Simulation summary

Crystal	Case	Method	Remark	Result
loss of one hydrogen atom from CH₃* to give CH₂* + H* on Mo(110) precovered with CH₃ at 5.3 per nm²	in-plane cell area 1.12 nm²	harmonic transition-state theory on r²SCAN+rVV10//rev-vdW-DF2	the same calculation in rev-vdW-DF2 missed its lab check on clean surfaces' barriers; the layer rearranges into a higher form than its reference, and a lower one may exist	300 °C reverse rate constant per site at unit coverages, log10(k/s⁻¹) 2.9
reaction Co(CH3CH(CH2)CH3)(tmeda)Cl* → Co(tmeda)Cl* + CH3CH(CH2)CH3* on Al/Co-terminated CoAl(110)	tmeda: tetramethylethylenediamine	harmonic transition-state theory on RPBE//rev-vdW-DF2	the barrier may be far too high, as the path may not begin at the reactant's lowest pose	300 °C reverse rate constant per site at unit coverages, log10(k/s⁻¹) 3.1
CH₃OH* + F* → CH₃O* + HF* step on the (111) surface of Rh	-	harmonic transition-state theory on r²SCAN+rVV10//rev-vdW-DF2	the same calculation in rev-vdW-DF2 missed its lab check on barriers; the slab's lower magnetic state isn't used	300 °C reverse rate constant per site at unit coverages, log10(k/s⁻¹) 11.9
elementary step *SiCl₃N(C(CH₃)(NCH(CH₃)₂))(CH(CH₃)₂) → *SiCl₃ + *iPr-amd on the Si termination of CoSi₂(111)	iPr-amd: N,N'-diisopropylacetamidinate	harmonic transition-state theory on optB88-vdW//rev-vdW-DF2	the same calculation in rev-vdW-DF2 missed its lab check on barriers; a lower path, on which other bonds change too, may exist	300 °C reverse rate constant per site at unit coverages, log10(k/s⁻¹) -18.0; log10 of the fraction of gas-phase collisions with the surface that lead to reaction at 300 °C -20.6
loss of one Cl atom from adsorbed Al(CH₃)₂Cl to the Ni(111) surface, leaving Al(CH₃)₂* and Cl*	-	harmonic transition-state theory on rev-vdW-DF2	this method missed its lab check on barriers; the path may not begin at the reactant's pose; it probably has a faster way to split	300 °C reverse rate constant per site at unit coverages, log10(k/s⁻¹) 10.6; log10 of the fraction of gas-phase collisions with the surface that lead to reaction at 300 °C 0.0
reaction Al(acac)* → Al* + acac* on Al-terminated θ-CuAl2(001) precovered with 10.9 O per nm²	1.46 nm² cell, acac: acetylacetonate	harmonic transition-state theory on optB88-vdW//rev-vdW-DF2	the same calculation in rev-vdW-DF2 missed its lab check on clean surfaces' barriers; the surface itself rearranges; the layer has a lower arrangement that the search missed; the saddle has no imaginary mode on a rigid slab; counts from the reactant's rearranged layer; the top may be too high, as its layer is in a higher form than the reactant's; may include a further rebuilding of the surface; the barrier may be too low, as DFT didn't follow the whole path	300 °C reverse rate constant per site at unit coverages, log10(k/s⁻¹) -11.1
NH* dissociation to H* and N* on the Si-terminated (112) surface of tetragonal MoSi₂	-	harmonic transition-state theory on r²SCAN+rVV10//rev-vdW-DF2	the same calculation in rev-vdW-DF2 missed its lab check on barriers; the surface itself rearranges	300 °C reverse rate constant per site at unit coverages, log10(k/s⁻¹) 1.0
CH₃O_ad → HCHO_ad + H_ad on TiSi₂(021) (C49 phase, Si termination, axes b > c > a)	-	harmonic transition-state theory on r²SCAN+rVV10//rev-vdW-DF2	the same calculation in rev-vdW-DF2 missed its lab check on barriers; the surface itself rearranges	300 °C reverse rate constant per site at unit coverages, log10(k/s⁻¹) 0.9
reaction NbCp(CO)3* → NbCp(CO)2* + CO* on Si-terminated NbSi2(10-12)	-	harmonic transition-state theory on rev-vdW-DF2	this method missed its lab check on barriers; the barrier may be too low, as DFT didn't follow the whole path; the barrier may be far too high, as the path may not begin at the reactant's lowest pose; an earlier saddle may be higher	300 °C reverse rate constant per site at unit coverages, log10(k/s⁻¹) 4.4
HCOOH* → CHOH* + O* on EtCp-precovered Ru(0001) (1.9 EtCp/nm²)	in-plane cell area 1.59 nm²	harmonic transition-state theory on RPBE//rev-vdW-DF2	an adsorbed state may be short-lived	300 °C reverse rate constant per site at unit coverages, log10(k/s⁻¹) 4.9
reaction Si2* → 2 Si* on Ni/Si-terminated NiSi(111)	-	harmonic transition-state theory on rev-vdW-DF2	this method missed its lab check on barriers; the barrier may be far too high, as the path may not begin at the reactant's lowest pose	300 °C reverse rate constant per site at unit coverages, log10(k/s⁻¹) 2.5
the reaction CH2CH2I* → C2H4* + I* on Co(0001)	-	harmonic transition-state theory on optB88-vdW//rev-vdW-DF2	the same calculation in rev-vdW-DF2 missed its lab check on barriers; no saddle, as the path falls straight to the products; a reactant or product has no intact minimum	300 °C reverse rate constant per site at unit coverages, log10(k/s⁻¹) -4.4
surface step TaI₂* + H* ⟶ TaI* + HI* on TaSi₂(101̄2) terminated by Si	-	harmonic transition-state theory on RPBE//rev-vdW-DF2	-	300 °C reverse rate constant per site at unit coverages, log10(k/s⁻¹) 11.1
loss of one Cl atom from adsorbed SiCl₄ to the Ir(111) surface, leaving SiCl₃* and Cl*	-	harmonic transition-state theory on RPBE//rev-vdW-DF2	the saddle is mainly another motion than the bond's breaking	300 °C reverse rate constant per site at unit coverages, log10(k/s⁻¹) -4.2; log10 of the fraction of gas-phase collisions with the surface that lead to reaction at 300 °C -16.7
elementary step WO(OH)Cl₂(ads) + H(ads) → WOCl₂(ads) + H₂O(ads) on tetragonal WSi₂(112) with Si termination	-	harmonic transition-state theory on RPBE//rev-vdW-DF2	the saddle is only one stage's, and another may be higher; DFT didn't follow the whole path	300 °C reverse rate constant per site at unit coverages, log10(k/s⁻¹) 5.3
Al(CH₃)₂F* → Al(CH₃)F* + CH₃* on W(110)	-	harmonic transition-state theory on optB88-vdW//rev-vdW-DF2	the same calculation in rev-vdW-DF2 missed its lab check on barriers; no saddle, as the path falls straight to the products	300 °C reverse rate constant per site at unit coverages, log10(k/s⁻¹) 8.2; log10 of the fraction of gas-phase collisions with the surface that lead to reaction at 300 °C 0.0
Mo(NH₂)I(ad) → Mo(HI)(NH)(ad) step on the Mo/N termination of β-Mo₂N(001)	-	harmonic transition-state theory on optB88-vdW//rev-vdW-DF2	the same calculation in rev-vdW-DF2 missed its lab check on barriers; a lower path, on which other bonds change too, may exist; the barrier may be too low, as DFT didn't follow the whole path	common logarithm of the rate constant of the back reaction in s⁻¹ at 300 °C 5.2
cleavage of adsorbed SiIN(C(CH₃)(NCH₃))(CH₃) into surface-bound N,N'-dimethylacetamidinate and SiI on the silicon-terminated (011) face of IrSi (axes chosen so that b < a < c)	Me-amd: N,N'-dimethylacetamidinate	harmonic transition-state theory on RPBE//rev-vdW-DF2	an adsorbate has partly split	300 °C reverse rate constant per site at unit coverages, log10(k/s⁻¹) 7.6